Simulation summary

crystal & system & theory & smallest Cl–Zr–N valence angle [degrees] & ∠(Cl–Zr–N)_max [degrees] & nitrogen–zirconium–nitrogen angle [degrees] \\
\hline
gaseous ZrCl3(Me-amd) & name: trichloro(N,N'-dimethylacetamidinato)zirconium & ωB97X-D3(BJ) & 88 & 143 & 60 \\